Computed values

Q: What does TASK give for Al2S2Te (I41md)?
A: The lowest photon energy hν with α ≥ 10 μm⁻¹ is 4.269 eV, the R at 589 nm is 14.23 %, the n(589 nm) is 2.211, the imaginary refractive index (589 nm) is 0.000, the n(193 nm) is 2.934 and the imaginary refractive index (193 nm) is 1.165.